Calculated properties

PtAl2 in Fm-3m, Bi migration by the vacancy mechanism, on Al's site, paired with a vacancy of Al by RPBE on r²SCAN geometries (remark: not checked against measurements) -> Eb(solute–vacancy), with Eb > 0 for attraction 0.47 eV
Ti2AlN in P6_3/mmc, No. 194, Na diffusion by exchange with a vacancy, on Al's site, paired with a vacancy of Al by RPBE on r²SCAN geometries (remark: not checked against measurements) -> Eb(solute–vacancy), with Eb > 0 for attraction -0.02 eV
ZrC in Fm-3m, No. 225, Bi diffusion by exchange with a vacancy, on Zr's site, paired with a vacancy of Zr by DFT-r2SCAN (remark: not checked against measurements) -> Eb(solute–vacancy), with Eb > 0 for attraction 3.17 eV